Simulation summary

* hexagonal NbSi₂, (101̄0) face, outermost layer Nb, subsurface 2 Si: r2SCAN meta-GGA workfunction 3.5 eV; vs experiment: NbSi2 (P6222): work function 4.34 eV
* antiperovskite Sc₃InC [Pm3̄m], (110) face, outermost layer ScInC, subsurface 2 Sc: r2SCAN meta-GGA workfunction 3.6 eV
* MnPt₂Cu [P4/mmm], (111) face, outermost layer MnPt₂Cu, subsurface MnPt₂Cu: r2SCAN meta-GGA workfunction 5.0 eV
* HgGaSbTe [R3m], (10-11) surface, ending in Te over Ga: r²SCAN+rVV10 workfunction 4.7 eV
* YCo4B [P6/mmm], (0001) surface, ending in YCo2 over 3 Co: r2SCAN meta-GGA workfunction 3.8 eV
* half-Heusler TiPtGe [F4̄3m], (100) face, outermost layer TiGe, subsurface Pt: r2SCAN meta-GGA workfunction 3.8 eV
* Y₅Ir₃ [P4/ncc], (100) face, outermost layer Y, subsurface Ir: r2SCAN meta-GGA workfunction 3.2 eV
* MoNiP₂ [P6₃/mmc], (101̄0) face, outermost layer P, subsurface MoNi: r2SCAN meta-GGA workfunction 5.0 eV
* Eu₂Cu(SO₄)₂(TeO₃)₂ [P1̄], (001) face, outermost layer a half layer of Cu, subsurface O: r2SCAN meta-GGA workfunction 6.6 eV
* EuPt₄In [F4̄3m], (100) face, outermost layer 2 Pt, subsurface In: r2SCAN meta-GGA workfunction 4.8 eV
* Cu₂CdSnTe₂S₂ [Fmm2], (111) face, outermost layer a half layer of S, subsurface Cd: r²SCAN+rVV10 workfunction 4.9 eV
* Heusler Co2FeGe [Fm-3m], (111) surface, ending in Co over Fe: r2SCAN meta-GGA workfunction 4.2 eV
* BaGe₅ [Imma], (100) face, outermost layer BaGe₅, subsurface BaGe₅: r2SCAN meta-GGA workfunction 4.0 eV
* Ag3Sn [Imm2], (011) surface, ending in Ag over Sn: r2SCAN meta-GGA workfunction 4.2 eV
* SrPtSbO₆ [P312], (101̄0) face, outermost layer a half layer of SrO₂, subsurface Pt: r2SCAN meta-GGA workfunction 5.1 eV
* Zr₃NiPt₂ZnAl₂ [Amm2], (010) face, outermost layer a half layer of Al, subsurface ZrNiZn: r2SCAN meta-GGA workfunction 4.0 eV